DFT (r2SCAN) run on (N2)_i in a-InZnO (In:Zn = 1:3), at a site beside a void where it rests at charge 0 as an N2 molecule, with N bonded to no metal, and N bonded to Zn at 2.26 Å, Fermi level at the conduction band minimum, against N2 gas (remark: a learned potential made the glass; not checked against measurements; without dispersion; one site in one model; includes a lasting rearrangement of the glass) finished: energy required to form the defect in charge state 0 = 1.73 eV
CCSD(T)//ωB97X-D3(BJ) run on gas-phase dissociative electron attachment e⁻ + SiMe2(NEtMe) → SiMe(NEtMe) + CH3⁻ (remark: not checked against measurements) finished: thermochemical reaction threshold ΔE(0 K) = 1.93 eV
DFT-PBEsol run on zinc-blende GaAs (F-43m), Cl migration by the interstitial mechanism, path: the lowest for long-range travel, charge +1 (remark: a rival form or path lies close; the same calculation in r2SCAN missed its lab check) finished: lowest principal component of the activation elastic dipole tensor, transition state minus the orientation average of the ground state (positive if the crystal expands) = -0.3 eV, middle principal value of the elastic dipole difference between the transition state and the orientational average of the ground state, positive for expansion = 0.7 eV, max. principal value of the migration dipole tensor, transition state minus orientational average of the ground state (> 0 for expansion) = 5.5 eV
r2SCAN+rVV10 run on F-doped silicon oxide (SiOF) with 7 at.% F (amorphous Si36F8O68 model), one Xe atom, at one cell's lowest site, centred 3.17 Å from the nearest atom of the undisturbed glass, closest contact Xe to O 3.35 Å (remark: not checked against measurements; the glass is a bond-switching model) finished: incorporation energy E_inc (free-gas reference, negative means bound) = -0.28 eV, zero-point energy (ZPE) contribution to the energy of solution = 0.01 eV
ωB97M-V//r2SCAN+rVV10 run on amorphous HfO2 film surface with an areal OH density of 6.7/nm², reaction O-H* + HfCpCl3 → O-Hf(C5H5)Cl2* + HCl (HfCpCl3 = trichloro(cyclopentadienyl)hafnium) at a full inhibitor layer of bis(dimethylamino)dimethylsilane (bound by SiMe2(NMe2)2 + H* → SiC4H12N* + C2H7N; 1.7 per nm²), less one molecule per cell,, 1.19 nm² cell (remark: not checked against measurements; one patch of a glass that a learned potential made) finished: reaction energy from the separated reactants to the adsorbed products = -0.89 eV
hybrid DFT (HSE06) run on an adatom of P on free-standing monolayer 2H-MoS2 (remark: the same atoms are lower as another defect; not checked against measurements) finished: formation energy when neutral (from black P) = 2.91 eV
DLPNO-CCSD(T)/CBS//B3LYP-D4 plus ωB97M-V/SMD solvation run on the aqueous cleavage of the Si-Cl bond of Si(OSiH3)(OH)2-Cl (a cluster model of SiO2 with leftover Cl) by HF, 3 further explicit waters, etchant at 1 mol/L, associative path (remark: this method missed its lab check; the change with temperature is unreliable) finished: lg(k/s⁻¹) per bond from Eyring theory at 80 °C and c(etchant) = 1 mol/L = 3.3
r2SCAN ΔSCF on r2SCAN+rVV10 geometries run on clean m-ZrO2(-111), C atom (bonded to O and 2 C) of intact adsorbed hexafluoroacetylacetone (enol), coverage 0.75 per nm² (remark: not checked against measurements; at best metastable, as a reacted form is lower) finished: change in carbon 1s binding energy from that of carbon bonded to O and 2 C in gaseous hexafluoroacetylacetone at heavy-atom distances of 1.23, 1.43 and 1.54 Å = -2.56 eV, initial-state part of the C 1s shift (relative to C bonded to O and 2 C in gaseous Hhfac, 1.23, 1.43 and 1.54 Å from its heavy neighbours) = -1.21 eV, final-state (screening) part of the C 1s shift (relative to C bonded to O and 2 C in gaseous Hhfac, 1.23, 1.43 and 1.54 Å from its heavy neighbours) = -1.35 eV
DFT (r2SCAN) run on a regular Si-Si bond near the interface of SiO2 on relaxed Si0.25Ge0.75(001), 0.7 Å into the Si0.25Ge0.75 from interface 2, total charge 0, reaction: Si-Si + H2 → Si-H + H-Si (remark: one path at one site in one model; a route with other bond changes is lower; not checked against measurements) finished: transition-state energy, ETS, with the bare neutral site and H2 in the gas phase as the energy zero = 2.97 eV
harmonic transition-state theory on RPBE//rev-vdW-DF2 run on reaction between adsorbed cyclo[C(C(CH)(CH3))CCHC(CH3)(O)CHCH] and adsorbed O that yields adsorbed cyclo[C(C(C)(CH3))CCHC(CH3)(O)CHCH] and OH on Ru(10-11) finished: log10 of the forward rate constant in site⁻¹ s⁻¹ at 200 °C and unit coverages = -4.7, log10 of the forward rate constant in site⁻¹ s⁻¹ at 300 °C and unit coverages = -1.5, log10 of the forward rate constant in site⁻¹ s⁻¹ at 400 °C and unit coverages = 0.7, log10 of the backward rate constant in site⁻¹ s⁻¹ at 300 °C and unit coverages = 2.9
a collision-limit estimate on PBE0-D3(BJ) run on gas-phase reaction SiMe3(nBu) → SiMe3 + nBu (remark: not checked against measurements) finished: log10 of an upper bound on the high-pressure rate constant in s⁻¹ at 200 °C = -18.9, log10 of an upper bound on the high-pressure rate constant in s⁻¹ at 300 °C = -12.1, log10 of an upper bound on the high-pressure rate constant in s⁻¹ at 400 °C = -7.3
PBEsol ΔSCF on r2SCAN+rVV10 geometries run on (2×2) phase of fcc-site O on Ir(111) at 1/4 ML coverage, C atom (in C10H9Ru; bonded to 2 C and Ru, and to Ir of the surface) of the adsorbed product of the step RuCp2 → C10H9Ru* + H* (RuCp2 dissociates at a C-H bond of a ring), coverage 0.98 per nm² (remark: not checked against measurements; the product may have lower forms) finished: EB(C 1s) + Φ(adsorbate-free surface) − EB(C 1s, C bonded to H, 2 C and Ru in RuCp2 gas) = -0.62 eV